Computed values

formula  symmetry  system  functional  remark  result
cubic GaNi$_2$Ti$_3$  #227  -  r2SCAN  -  max. atomic moment 0.31 Bohr magnetons; saturation magnetization 0.21 T; absolute value of the spin polarization at E$_F$ 66 %; ferromagnetic stabilization energy relative to the lowest competing magnetic order 8 meV per magnetic atom
(100)-oriented orthorhombic NiYbSi$_2$ surface  #63  treated as non-magnetic  r2SCAN  -  workfunction 3.96 eV
tetragonal NiMgO$_2$  #141  -  r2SCAN+U  -  net magnetic moment μ 0.00 μB per atom
tetragonal ScNaSe  #129  -  r2SCAN+rVV10  -  net magnetic moment μ 0.00 μB per atom
monoclinic Mo$_3$W$_3$S$_{20}$  #6  -  DD-r2SCANH with spin-orbit coupling  -  minimum direct energy gap less the fundamental gap with the dielectric-dependent hybrid DD-r²SCANH 0.12 eV
rhombohedral Sn$_9$Cd$_7$Ba$_6$K$_2$Ge$_{30}$  #146  -  r2SCAN+rVV10  -  formation energy from the elements -0.24 eV per atom
orthorhombic FeMnB$_3$  #63  -  r2SCAN  -  modulus of elasticity in shear 170 GPa; modulus of elasticity in tension 408 GPa
triclinic Cr$_5$Ho$_{13}$Sb$_6$O$_{42}$  #1  -  r2SCAN+U  4f moments left out; the magnetic order is undecided  net magnetic moment μ 0.23 μB per atom